formula & symmetry & case & theory & result \\
\hline
TaCo2Al(110) slab & P4/mmm & 9.8 Å slab & DFT (PBE) & electronic DOS in a window of about ±0.2 eV centered on the Fermi energy 0.914 states/eV per atom \\
LiC & Immm & Ca at the Li position, sublattice concentration 1/16 & PET-OMAD-S+D3(BJ) (machine-learned potential) & substitutional energy -0.6 eV \\